r2SCAN run on BaTb2O4 (space group #11), spin polarisation off finished: mass density = 7.77 g/cm³
r2SCAN run on Hf3Au2C2 (space group #166) finished: mean linear thermal expansion coefficient at 300 K within the full quasi-harmonic approximation (r2SCAN) = 8.7 ×10⁻⁶ K⁻¹, degree of cancellation of the positive thermal expansivity contribution by negative-γ phonon modes at T = 300 K (r2SCAN meta-GGA) = 0.00 %
HSE06 run on Sr4Ce4O11(O2) (space group #6) finished: calculated minimum direct band gap = 4.16 eV, calculated band gap including spin-orbit coupling = 3.95 eV
DD-RSH-CAM run on MgBe3O4 (space group #121) finished: calculated energy band gap = 9.84 eV